Computed values

* SbGeSi$_6$ (R3, no. 146): optB88-vdW (remark: doubtful: it includes the strain energy of another functional's geometry) formation enthalpy 0.2 eV/atom
* InSeF (C2/m, no. 12): DFT (LDA) (remark: doubtful: it includes the strain energy of another functional's geometry) formation enthalpy -1.4 eV/atom
* In$_3$GaAl$_2$P$_2$As$_4$ (P1, no. 1): DFT (LDA) formation enthalpy -0.3 eV/atom
* Nb$_4$CN$_3$ (Pm, no. 6): DFT-PBEsol formation enthalpy -0.9 eV/atom